Calculated properties

Within PET-OMat-S (machine-learned potential), a Fe dopant on a Ni site (site 2 of 3) in orthorhombic Sr2Ni4Ga3Sn in C222 (substitution level 1/12) is found to have a substitutional energy of 0.86 eV.